Within DFT (PBEsol), neutral O in an interstitial position (Oᵢ) in YCuAs₂ [C2/m] (32-site supercell) is found to have an average DOS within approximately ±0.4 eV of the Fermi level of 0.176 states/eV per atom.
Within r2SCAN-L, a neutral La-on-Sc antisite defect (La_Sc) (next to 12 Al and 4 Sc) in LaSc₃Al₈ [Cm] (36-site supercell) is found to have an average DOS within approximately ±0.4 eV of the Fermi level of 0.570 states/eV per atom.
Ir₃PtCu₄ [C2/m] was studied in HISS, where its average DOS within approximately ±0.4 eV of the Fermi level equals 0.630 states/eV per atom.
An atomically thin sheet of PdV₂Te₆ was studied in DFT (r2SCAN), where its average DOS within approximately ±0.4 eV of the Fermi level equals 0.569 states/eV per atom.
Substitutional Br on the Se site (Br_Se) (site 2 of 2) in La₈GeSe₄S₃ [R3̄m] (25% Br-doped) was studied in DFT (PBEsol), where its average DOS within approximately ±0.4 eV of the Fermi level equals 0.513 states/eV per atom.
Within r2SCAN+SOC, Sn substituting for Sb (site 1 of 2) in Sc4Sb3Se [Cmmm] (1 in 12) is found to have an average DOS within approximately ±0.4 eV of the Fermi level of 0.294 states/eV per atom.
Ba₆RhPd₂Au [R3] was studied in v2-sregTM, where its average DOS within approximately ±0.4 eV of the Fermi level equals 0.633 states/eV per atom.
Within HSE03, YRuGa [P6̄m2] is found to have an average DOS within approximately ±0.4 eV of the Fermi level of 0.535 states/eV per atom.
Within DFT (PBEsol), ZrTi₆N₇ [R3̄m] is found to have an average DOS within approximately ±0.4 eV of the Fermi level of 0.402 states/eV per atom.
Substitutional Cr on the Rh site (Cr_Rh) in RhSn₂ [I4/mcm] (substitution level 1/8) was studied in DFT (PBEsol), where its average DOS within approximately ±0.4 eV of the Fermi level equals 0.431 states/eV per atom, its spin polarization near EF equals -4.74 % and its maximum local spin moment equals 2.559 Bohr magnetons.
Within DFT (r2SCAN), a neutral Ru vacancy (site 2 of 3) in V2Mn3Ru3 [R3m] (32-atom cell) (remark: doubtful) is found to have an average DOS within approximately ±0.4 eV of the Fermi level of 0.824 states/eV per atom, a spin polarization near EF of 0.80 %, a net spin magnetization integrated over the cell of 41.98 Bohr magnetons and a maximum local spin moment of 3.844 Bohr magnetons.
Within hybrid DFT (HSE06), substitutional Fe on the Pd site (Fe_Pd) in A15 V₃Pd (12.5% Fe-doped) is found to have an average DOS within approximately ±0.4 eV of the Fermi level of 0.806 states/eV per atom.